Calculated properties

| formula | symmetry | theory | atomic volume [Å3/atom] |
|---|---|---|---|
| Al4N9Zr12 | P-62m | r²SCAN | 14.1 |